Simulation summary

| Compound | Symmetry | System | Functional | Remark | Result |
|---|---|---|---|---|---|
| PtSi | Pnma | randomly placed Pt vacancies, 6.0 defects per 100 lattice sites, i.e. 12% of the Pt sublattice | DFT-PBEsol | the perfect host distorts too | density 11.5 g/cm³; volume change from the perfect crystal with as many sites (uncertain by 0.5 points or more) -3.6 % |
| wurtzite Al0.83Sc0.17N with Y on 8.33% of the cation sites | - | stress-free, one quasi-random Al36Sc8Y4N48 cell | r²SCAN+rVV10 | - | density 3.556 g/cm³; effective polar phonon frequency (perpendicular to c) 608 cm-1; effective polar phonon frequency (along c) 506 cm-1 |
| wurtzite GaN with In on 16.7% of the cation sites | - | (0001) film at -1% biaxial strain, one quasi-random Ga40In8N48 cell | r²SCAN+rVV10 | - | density 6.444 g/cm³; effective polar phonon frequency (perpendicular to c) 549 cm-1; effective polar phonon frequency (along c) 522 cm-1 |
| amorphous form of W2N | - | spin-unpolarized | PBEsol on rescaled r²SCAN cells | not checked against measurements; a learned potential made the glass | density 16.25 g/cm³ |
| solid La(C11H17)3 (C11H17 has SMILES CCc1c(C)c(C)[c-](C)c1C) | - | molecular crystal, space group P-1, 2 formula units per primitive cell | rev-vdW-DF2 | - | density 1.394 g/cm³ |
| TiN | Fm-3m | randomly placed C atoms on N sites, 12.0 defects per 100 lattice sites, i.e. 24% of the N sublattice | DFT-PBEsol | - | density 5.39 g/cm³; volume change from the perfect crystal with as many sites (uncertain by 0.5 points or more) 1.4 % |
| IrSi | Pnma | randomly placed Ir vacancies, 6.0 defects per 100 lattice sites, i.e. 12% of the Ir sublattice | DFT-PBEsol | - | density 12.0 g/cm³; volume change from the perfect crystal with as many sites (uncertain by 0.5 points or more) -2.6 % |
| wurtzite GaN with substitutional Mg on 12.5% of cations, charge-compensated by N vacancies on 4.17% of the N sublattice | - | fully relaxed, single Ga42Mg6N46 SQS | r²SCAN+rVV10 | - | density 5.538 g/cm³; effective polar phonon frequency (perpendicular to c) 541 cm-1; effective polar phonon frequency (along c) 508 cm-1 |
| polar orthorhombic (Pca21) HfO2 with Te on 6.25% of the cation sites | - | stress-free, one quasi-random Hf30Te2O64 cell | r²SCAN+rVV10 | - | density 10.290 g/cm³; effective polar phonon frequency 304 cm-1 |
| solid Ga(C11H22N3Si2)(Me)2 (C11H22N3Si2 has SMILES C[Si](C)(C)[N-]c1cccc(N[Si](C)(C)C)n1) | - | molecular solid, P21/c, 4 f.u. per primitive cell, assumed isostructural with the aluminum analogue | rev-vdW-DF2 | - | density 1.229 g/cm³; lattice constant along the unique axis 13.489 Å |
| wurtzite AlN co-doped with Ca (16.7% of cation sites) and Si (16.7% of cation sites) | - | (0001)-oriented film at -1% biaxial strain, single Al32Ca8Si8N48 special quasirandom structure | r²SCAN+rVV10 | - | density 3.280 g/cm³; effective polar phonon frequency (perpendicular to c) 609 cm-1; effective polar phonon frequency (along c) 527 cm-1 |
| wurtzite AlN co-doped with Zn (16.7% of cation sites) and Si (16.7% of cation sites) | - | (0001)-oriented film at -2% biaxial strain, single Al32Zn8Si8N48 special quasirandom structure | r²SCAN+rVV10 | - | density 3.918 g/cm³; effective polar phonon frequency (perpendicular to c) 673 cm-1; effective polar phonon frequency (along c) 629 cm-1 |
| PtAl as a non-crystalline solid | - | quenched from the melt | DFT-PBEsol | a learned potential made the glass | density 12.1 g/cm³; volume change from the P213 crystal with as many atoms (uncertain by 0.5 points or more) 5.6 % |
| Ce-doped monoclinic ZrO2 (P21/c) with 6.25% of cation sites substituted | - | epitaxially strained to the (111) plane of the polar phase at -3% biaxial strain, in its own lowest-energy orientation, single Zr30Ce2O64 SQS | r²SCAN+rVV10 | - | density 6.076 g/cm³; effective polar phonon frequency 340 cm-1 |
| Rh | Fm-3m | randomly placed interstitial H atoms, 2.9 per 100 lattice sites | DFT-PBEsol | - | density 12.6 g/cm³; volume change from the perfect crystal with as many sites (uncertain by 0.5 points or more) 0.6 % |
| charge-compensated Gd/Ga co-doped polar orthorhombic ZrO2 (Pca2_1) with Gd on 3.12% and Ga on 3.12% of cation sites and vacancies on 1.56% of O sites | - | fully relaxed, single Zr30GdGaO63 SQS | r²SCAN+rVV10 | - | density 6.056 g/cm³; effective polar phonon frequency 288 cm-1 |
| monoclinic (P21/c) HfO2 with Ce on 6.25% of cation sites, the dopants filling adjacent cation planes in turn, normal to the polar phase's b axis | - | Hf30Ce2O64 supercell, zero stress | r²SCAN+rVV10 | - | density 9.955 g/cm³; effective polar phonon frequency 338 cm-1 |
| Ce-doped monoclinic Hf0.5Zr0.5O2 (P21/c) with 12.5% of cation sites substituted | - | epitaxially strained to the (001) plane of the polar phase at -2% biaxial strain, in its own lowest-energy orientation, single Hf14Zr14Ce4O64 SQS | r²SCAN+rVV10 | the monoclinic phase is strongly distorted | density 7.981 g/cm³; effective polar phonon frequency 326 cm-1 |
| P21/c HfO2 with 12.5% of the cations replaced by La and 12.5% by Nb | - | fully relaxed, single Hf24La4Nb4O64 SQS | r²SCAN+rVV10 | - | density 9.037 g/cm³; effective polar phonon frequency 306 cm-1 |
| VAl3 | I4/mmm | antisite disorder, tetragonal D022, degree of long-range order 0.00 on a scale from 0 for random to 1 for ordered | DFT-PBEsol | a cell changed shape, which a film might not allow | density 3.68 g/cm³; volume change from the perfect crystal with as many sites (uncertain by 0.5 points or more) 3.3 % |
| boron-doped wurtzite AlN (8.33% of cation sites) | - | fully relaxed, single Al44B4N48 SQS | r²SCAN+rVV10 | - | density 3.306 g/cm³; effective polar phonon frequency (perpendicular to c) 674 cm-1; effective polar phonon frequency (along c) 619 cm-1 |
| Mo48Si12C40 as a non-crystalline solid | - | quenched from the melt | DFT-PBEsol | some light atoms bonded to each other; a learned potential made the glass | density 7.66 g/cm³ |
| polar orthorhombic ZrO2 containing Si on 3.12% of cation sites and uncompensated V_O on 3.12% of O sites | - | fully relaxed, single Zr31SiO62 SQS | r²SCAN+rVV10 | - | density 5.958 g/cm³; effective polar phonon frequency 306 cm-1 |
| Al(C7H18N2)H3(cr) (SMILES code CN(C)CCCN(C)C for C7H18N2) | - | chain structure, space group Pbca, 8 formula units per primitive cell | rev-vdW-DF2 | - | density 1.013 g/cm³; shortest lattice constant 12.072 Å; middle lattice constant 12.283 Å; longest lattice constant 14.172 Å |